[r2SCAN] Mn2Zr2CGe2 in I4/mmm, (100) surface plane, 3.8 Å film: surface energy = 1.7 J/m2
[MACE-MPA-0 (machine-learned potential)] MgCd2Zn2O5 in I-4m2, zinc-site aluminum (Al_Zn), 1 in 10: substitution energy = -3.7 eV